DFT results

* CsRbCu2F6 [I422]: MS-B86bl volume 17.4 Å³/atom
* trigonal ordered In$_{0.5}$Al$_{0.5}$As [P3m1, No. 156]: r2SCAN volume 25.6 Å³/atom
* ScAg2O4 [I41/a], -2% biaxial strain in the (001) plane: r2SCAN volume 11.3 Å³/atom
* Ag2SnGeSi2P6 [P1], P1 order with 71% unlike pairs: r2SCAN volume 21.0 Å³/atom
* orthorhombic Cu$_{3}$AsTe$_{4}$ [Pmn2$_{1}$, No. 31], -1.5% isotropic strain within the (001) plane: r2SCAN volume 25.9 Å³/atom
* monoclinic HfNbSiGe [P2$_{1}$/m, No. 11]: PBEsol volume 16.5 Å³/atom
* monoclinic KRbCd$_{2}$Ir$_{2}$Cl$_{12}$ [C2, No. 5]: PBEsol volume 28.5 Å³/atom
* MgPb5O6 [P4mm], at 3 GPa: rev-vdW-DF2 volume 17.5 Å³/atom